First-principles data

When hcp Tm (P63/mmc) is calculated with LDA (remark: 4f moments left out), the spin contribution to the Tm magnetic moment is 0.00 μ_B. In experiments on it, the ordered moment is 7 μB (hexagonal, for Tm, neutron diffraction).